Computed values

compound & space group & case & method & remark & formation energy E$_f$ [eV] \\
\hline
HfTiInN & P-3m1 & neutral N vacancy (next to 6 Ti), 32-atom cell, from the pure elements & DFT-HSE06 & doubtful: it includes the strain energy of another functional's geometry & 4.64 \\
ordered Sn$_{0.5}$GeSi$_{1.5}$N$_4$ & Imm2, orthorhombic & neutral point defect $\mathrm{V_{Si}}$ (4-fold site), 28-atom supercell, referenced to the pure elements & DFT-r2SCAN & doubtful: the cell, or its vacuum, may be too small for this result & 8.26 \\
NiCsBr$_3$ & P6$_3$/mmc, hexagonal & neutral point defect $\mathrm{V_{Ni}}$, 30-atom supercell, referenced to the pure elements & DFT (LDA) & doubtful: it includes the strain energy of another functional's geometry & 1.09 \\
ordered In$_{0.875}$Ga$_{0.125}$Se$_{0.875}$S$_{0.125}$ & Pm, monoclinic & neutral point defect $\mathrm{V_{In}}$ (site 5 of 7), 32-atom supercell, referenced to the pure elements & DFT (LDA) & - & 2.52 \\
SnPdTi$_6$ & Pm$\bar{3}$, cubic & neutral point defect $\mathrm{V_{Sn}}$, 32-atom supercell, referenced to the pure elements & DFT-r2SCAN & - & 4.10 \\
Ni$_7$Fe & P4/mmm, tetragonal & neutral point defect $\mathrm{V_{Ni}}$ (site 3 of 3), iron-rich, 32 atoms/cell & SevenNet-l3i5 (machine-learned potential) & - & 1.06 \\
Mo2VReTe8 & Imm2 & neutral Mo interstitial, 24-atom cell, from the pure elements & MS1 & doubtful: it includes the strain energy of another functional's geometry & 1.47 \\
La$_4$Te$_7$ & Cmm2, orthorhombic & neutral point defect $\mathrm{V_{Te}}$ (6-fold site), lanthanum-rich, 33 atoms/cell & DFT (LDA) & doubtful: it includes the strain energy of another functional's geometry & -0.67 \\
In7P5As2 & P1 & neutral In vacancy (site 5 of 7), 28-atom cell, from the pure elements & DFT-r2SCAN & - & 4.39 \\
Zr8In2C3N3 & P-3m1 & neutral Zr-on-In antisite, 48-atom cell, from the pure elements & DFT-PBEsol & - & 1.51 \\
ordered InTa$_{0.5}$Nb$_{0.5}$N$_2$ & P$\bar{6}$m2, hexagonal & neutral point defect $\mathrm{In_{Nb}}$, 32-atom supercell, referenced to the pure elements & DFT-PBEsol & - & 4.75 \\
ordered Y$_3$Sc$_{0.5}$Al$_{0.5}$N$_4$ & P2/m, monoclinic & neutral point defect $\mathrm{V_{Y}}$ (site 3 of 4), 32-atom supercell, referenced to the pure elements & PET-MAD-S 1.6 (machine-learned potential) & - & 8.10 \\
FeCaO$_2$Cl & C2/m, monoclinic & neutral point defect $\mathrm{Ca_{Fe}}$, 30-atom supercell, referenced to the pure elements & DFT-HSE06 & not the ground state; doubtful: it includes the strain energy of another functional's geometry & -0.48 \\
TaTi$_2$B$_6$ & P$\bar{3}$1m, trigonal & neutral point defect $\mathrm{V_{B}}$, 27-atom supercell, referenced to the pure elements & DFT-HSE06 & doubtful: it includes the strain energy of another functional's geometry & 1.80 \\
Ca6ZnGa & I4/mmm & neutral Ga-on-Zn antisite, 32-atom cell, from the pure elements & DFT-HSE06 & doubtful: it includes the strain energy of another functional's geometry & -0.41 \\
GaNiLa & P6$_3$/mmc, hexagonal & neutral point defect $\mathrm{V_{Ga}}$, 24-atom supercell, referenced to the pure elements & MACE-MPA-0 (machine-learned potential) & - & 1.61 \\
VMo$_2$WTe$_8$ & P1, triclinic & neutral point defect $\mathrm{Te_{Mo}}$ (site 2 of 2), 24-atom supercell, referenced to the pure elements & DFT-PBEsol & doubtful: it includes the strain energy of another functional's geometry & 2.59 \\
TiV2 & Fd-3m & neutral Ti vacancy, 24-atom cell, Ti-rich & PET-MAD-S 1.6 (machine-learned potential) & - & 4.03 \\
SnPb$_3$S$_3$Se & Cm, monoclinic & neutral point defect $\mathrm{V_{Pb}}$ (site 6 of 6), 48-atom supercell, referenced to the pure elements & DFT-HSE06 & doubtful: it includes the strain energy of another functional's geometry & 1.39 \\
AgInGeSe4 & I-4 & neutral Ag vacancy, 35-atom cell, from the pure elements & DFT-PBEsol & - & 1.14 \\
V$_3$C$_2$ & R$\bar{3}$c, rhombohedral & neutral point defect $\mathrm{v_{C}}$, vanadium-rich, 40 atoms/cell & DFT-r2SCAN & - & -0.06 \\
SnGaZn$_2$Pd$_4$ & P4/mmm, tetragonal & neutral point defect $\mathrm{Ga_{Zn}}$ (14-fold site), 32-atom supercell, referenced to the pure elements & DFT-HSE06 & doubtful: it includes the strain energy of another functional's geometry & 0.15 \\
Ga$_5$In$_2$Sb$_7$ & P1, triclinic & neutral point defect $\mathrm{V_{Sb}}$ (site 3 of 7), 28-atom supercell, referenced to the pure elements & BEEF-vdW & doubtful: it includes the strain energy of another functional's geometry & 1.43 \\
GaMg$_3$Ca$_2$ & R$\bar{3}$m, rhombohedral & neutral point defect $\mathrm{Ga_{Mg}}$, 24-atom supercell, referenced to the pure elements & DFT-r2SCAN & - & -0.68 \\